First-principles data

r2SCAN run on K4P2S6·4H2O (P21/c) finished: occupation n_3p per K atom = 6.0, K 3p-band center vs. VBM (occupied states) = -12.68 eV, occupation n_1s per H atom = 0.4, H 1s-band center vs. VBM (occupied states) = -7.74 eV, occupation n_3p per P atom = 2.2, P 3p-band center vs. VBM (occupied states) = -4.61 eV
r2SCAN run on ordered Ba0.125Sr0.75Ca0.125 (C2/m) finished: occupation n_5p per Ba atom = 6.0, centroid of the occupied Ba 5p PDOS (E_F = 0) = -14.69 eV
r2SCAN run on UNi4Sn (F-43m) finished: occupation n_6d per U atom = 3.4, centroid of the occupied U 6d PDOS (E_F = 0) = -3.66 eV, occupation n_5f per U atom = 3.0, centroid of the occupied U 5f PDOS (E_F = 0) = -1.12 eV, occupation n_3d per Ni atom = 8.8, centroid of the occupied Ni 3d PDOS (E_F = 0) = -2.08 eV
r2SCAN run on MgAu4Zn2Ga (R-3m) finished: occupation n_4p per Ga atom = 2.8, centroid of the occupied Ga 4p PDOS (E_F = 0) = -4.40 eV